Calculated properties

* GaSbSeTe2 [Imm2]: DFT-PBE (remark: doubtful) density of electronic states g(E) within roughly 0.4 eV on either side of the Fermi level 0.367 states/eV per atom